{"formula": "additional S atom in a-Ti35Si22N43", "case": "in one cell, at the highest saddle of the easiest endless path, with nearby atoms Ti 2.26, Ti 2.28, Ti 2.33, Ti 2.33, N 2.38, Ti 2.38 Å away, without zero-point energy", "xc": "RPBE on rescaled r2SCAN geometries", "remark": "not checked against measurements; a site's energy may be too low, if the glass itself settled; a most stable site has a host atom moved to another place, and a lower one may have been missed; for H in metallic glasses such barriers are mostly above the measured ones; a learned potential made the glass", "diffusion activation energy E_D [eV]": 3.48}
{"formula": "additional C atom in a-MoN", "case": "in one cell, at the highest saddle of the easiest endless path, with nearby atoms N 1.95, N 1.97, Mo 2.01, Mo 2.10, Mo 2.15 Å away, without zero-point energy", "xc": "RPBE on rescaled r2SCAN geometries", "remark": "not checked against measurements; a most stable site has a host atom moved to another place, and a lower one may have been missed; for H in metallic glasses such barriers are mostly above the measured ones; a learned potential made the glass", "diffusion activation energy E_D [eV]": 3.24}
{"formula": "additional O atom in a-Hf41Si11N48", "case": "one model cell, saddle point controlling the easiest unbounded migration path, neighbouring Si (1.90 Å) and Hf (2.02, 2.15 Å), no ZPE", "xc": "RPBE on rescaled r2SCAN geometries", "remark": "not checked against measurements; the glass itself settled at a saddle, which makes this unsure; a most stable site has a host atom moved to another place, and a lower one may have been missed; for H in metallic glasses such barriers are mostly above the measured ones; a learned potential made the glass", "diffusion activation energy E_D [eV]": 2.66}
{"formula": "additional N atom in a-TiN", "case": "single cell, highest saddle of the easiest percolating path, neighbours N 1.72, Ti 1.92, Ti 2.04, Ti 2.14 Å, no ZPE", "xc": "RPBE on rescaled r2SCAN geometries", "remark": "not checked against measurements; a most stable site has a host atom moved to another place, and a lower one may have been missed; exchange with the host's own atoms wasn't searched, and may be easier; for H in metallic glasses such barriers are mostly above the measured ones; a learned potential made the glass", "diffusion activation energy E_D [eV]": 3.09}